Simulation summary

rev-vdW-DF2 predicts that CH3CH2I adsorbed on Ir(111) precovered with 7.8 Cl per nm² (1.03 nm² cell) (remark: this method missed its lab check on clean surfaces; the search may have missed a lower arrangement of the layer) has an adsorption energy (negative if bound) of -0.46 eV and a change in adsorption energy from the clean surface (positive if weaker) of 0.71 eV.

r2SCAN+rVV10 predicts that a vacant O site near the interface of SiO2 on both polar faces of Al0.25Ga0.75N (3.0 Å into the amorphous SiO2 from interface 1, the metal face, (0001), of Al0.25Ga0.75N against SiO2, total charge 0, reaction: Si-Si + a free H atom → Si• + H-Si, or a bridge of H) (remark: one path at one site in one model; not checked against measurements) has an energy of the initial state relative to the neutral site alone and a free H atom of -0.15 eV, an energy of the transition state relative to the neutral site alone and a free H atom of 0.02 eV and an energy of the final state relative to the neutral site alone and a free H atom of -0.81 eV.

DD-PBE0 on HSE06 geometries gives Mg on Al's site next to interstitial H in wurtzite AlN [P63mc] (charge -1, spin 1/2, about Cs symmetry, nucleus: N with 3 Al at 1.84 to 1.87 Å, 1 Mg at 2.04 Å and 1 H at 2.07 Å, 2.07 Å from the atom with the most spin, mean of 2 alike) (remark: this charge is never the stable one) an isotropic ¹⁴N hyperfine coupling a of 19.6 MHz, an axial ¹⁴N hyperfine coupling b (A∥ = a + 2b) of 4.92 MHz, a quadrupole coupling eQVzz/h of ¹⁴N of -0.71 MHz and a net spin on the atom (in its Voronoi cell) of 0.091 electrons.

rev-vdW-DF2//r2SCAN+rVV10 predicts that the etch step (*N)2(*NH)SiF + HF(g) + NH3(g) → (*N)2SiF2···*NH2 + NH3(g) (HF adding across the Si-N back bond (to *NH), with NH3 as the proton's relay) on a-Si3N4 with coverages of 4.3 nm⁻² for F and 4.3 nm⁻² for NH (at the reacting Si, whose initial neighbours F, N, N and N sit at 1.59, 1.69, 1.80 and 1.84 Å, lateral cell area 1.16 nm²) (remark: not checked against measurements; its edge-sharing tetrahedra may be unusually reactive; one patch of a glass that a learned potential made; one site of one small amorphous model; other bonds change too; the surface is metastable, as it has a lower form) has a reaction energy (from the separated reactants to the separated products) of -2.67 eV, a reaction energy (from the separated reactants to the adsorbed products, before desorption) of -3.36 eV and a desorption energy of the gaseous product of 0.68 eV.

r2SCAN+rVV10 predicts that the Ni adatom on freestanding monolayer 2H-MoS2 under 4% biaxial tensile strain has a most stable charge with Fermi level in mid gap of 0.00 e.

PBEsol ΔSCF on r2SCAN+rVV10 geometries gives a surface Si atom (bonded to 2 Si and Ge, and to Cl and Ti of the adsorbate; 0.7 Å below the adsorbate-free surface's top heavy atom) beside reacted TiCl4 (split into Cl3Ti (on Ge and Si) and Cl (on Si)) on bare Si0.5Ge0.5(100), with buckled dimers (p(2×2)) (coverage 0.82 per nm²) (remark: its lab check passed, but had no case like this; one random arrangement of the alloy; other products may be lower) a core-level Si 2p3/2 binding energy (from the vacuum level of the adsorbate-free surface, calibrated to one measured line) of 105.03 eV and a core-level Si 2p3/2 binding-energy shift (relative to the substrate's own line) of 0.73 eV.

CCSD(T)//ωB97X-D3(BJ) predicts that gaseous SiCl2(PMe3) (name: dichloro(trimethylphosphine)silicon) (remark: not checked against measurements) has an adiabatic electron affinity (the anion is in loosely held pieces) of 0.43 eV and an anion vertical detachment energy (the anion is in loosely held pieces) of 1.68 eV.

r2SCAN+rVV10//rev-vdW-DF2 gives the reaction OH* → H* + O* on Ru/Si-terminated CsCl-type RuSi(110) precovered with 10.3 O per nm² (supercell area of 0.97 nm²) (remark: the same calculation in rev-vdW-DF2 missed its lab check on clean surfaces' barriers; the layer has a lower arrangement that the search missed; the surface itself rearranges; counts from the reactant's rearranged layer; may include a further rebuilding of the surface; the barrier may be too low, as DFT didn't follow the whole path) an energy of the transition state less that on the clean surface, both relative to the gas of -0.68 eV.

DFT-HSE06 predicts that the Si(Hf)-Si(Hf) complex in zircon-type hafnium silicate (charge +1, spin 1/2, about C1 symmetry, nucleus: O with 1 Si at 1.63 Å and 2 Hf at 2.12 to 2.28 Å, 2.8 Å from the atom with the most spin) has an isotropic ¹⁷O hyperfine coupling a of -4.68 MHz, an axial ¹⁷O hyperfine coupling b (A∥ = a + 2b) of -4.36 MHz, a quadrupole coupling eQVzz/h of ¹⁷O of 2.85 MHz, a field-gradient asymmetry η of 0.88, a net spin on the atom (in its Voronoi cell) of 0.022 electrons and a net s spin on the atom (in its PAW sphere) of 0.001 electrons.

HSE06 on r2SCAN geometries predicts that a Zn atom (bonded to 4 O; 2.13 Å from the defect) at an O vacancy with one H 2.5 Å away (charge -1; as H on metal; the missing O was bonded to 1 In and 3 Zn; the metals nearest to the vacant site are Zn at 1.5 Å, Zn at 1.7 Å, In at 2.1 Å, Zn at 2.1 Å and Zn at 3.1 Å) in amorphous indium-zinc oxide (1:3 In:Zn) (remark: such values missed their lab check; a learned potential made the glass; it may ionize in a larger cell; metals trap two of the electrons, and in HSE06 such forms are almost never as stable as charge +1) has a quadrupole coupling C_Q of ⁶⁷Zn of 20.8 MHz.

harmonic transition-state theory on r2SCAN+rVV10//rev-vdW-DF2 predicts that the surface dissociation step CHCCHCC* + * → CCCHCC* + H* on Al/Ru-terminated RuAl(110) (remark: the same calculation in rev-vdW-DF2 missed its lab check on barriers; the slab's lower magnetic state isn't used) has a log10 of the forward rate constant in s⁻¹ (200 °C) of 4.7, a log10 of the forward rate constant in s⁻¹ (300 °C) of 6.2, a log10 of the forward rate constant in s⁻¹ (400 °C) of 7.3 and a log10 of the backward rate constant in s⁻¹ (300 °C, per site at unit coverages) of 6.8.

HSE06 on r2SCAN geometries gives a Ga atom (bonded to 5 O; 3.00 Å from the defect) at interstitial H (charge -1; as a hydroxyl; nearest metals Ga at 2.5 Å, Ga at 2.5 Å, Ga at 2.6 Å, Ga at 2.6 Å and Ga at 3.0 Å) in amorphous indium-gallium oxide (1:5 In:Ga) (remark: such values missed their lab check; a learned potential made the glass; metals trap two of the electrons, and in HSE06 such forms are almost never as stable as charge +1) a quadrupole coupling C_Q of ⁷¹Ga of 14.4 MHz.